First-principles data

Q: What does r2SCAN give for tetragonal LaGaSn2 (P4/mmm, tetragonal)?
A: The states at the Fermi level per eV per atom of its element (La 5d) is 0.31, the states at the Fermi level per eV per atom of its element (La 4f) is 0.13, the states at the Fermi level per eV per atom of its element (Ga 4s) is 0.047, the states at the Fermi level per eV per atom of its element (Ga 4p) is 0.20, the states at the Fermi level per eV per atom of its element (Sn 5s) is 0.044 and the states at the Fermi level per eV per atom of its element (Sn 5p) is 0.31.